formula & space group & system & method & result & expt. \\
\hline
YGa3Al2N6 & P-4m2 & - & hybrid DFT (HSE06) & calculated minimum direct band gap 2.924 eV & - \\
BaHfIrAl & F-43m & - & B3PW91 & calculated minimum direct band gap 1.518 eV; median energy of optical transitions 2.637 eV & - \\
BaSr2CaSe4 & P2/m & - & hybrid DFT (HSE06) & calculated minimum direct band gap 2.942 eV & - \\
4H-ZnS & P63mc & at 7.5 GPa & DFT (PBEsol) & calculated minimum direct band gap 2.475 eV & ZnS (4H, P63mc) at ambient pressure: band gap = 3.85 eV \\
Rb$_{2}$AuBr & Fm$\bar{3}$m, No. 225 & - & vdW-DF3-opt2 & calculated minimum direct band gap 3.188 eV & - \\
BaSrAl2Ga2O8 & P-3 & -0.5% biaxial strain in the (0001) plane & WC & calculated minimum direct band gap 3.517 eV & - \\
K2ZnCl4 & I4/mmm & - & hybrid DFT (HSE06) & calculated minimum direct band gap 5.099 eV & - \\
Pt$_{4}$S$_{3}$Se$_{3}$Te$_{2}$ & P3m1, No. 156 & - & HSEsol & calculated minimum direct band gap 1.253 eV & - \\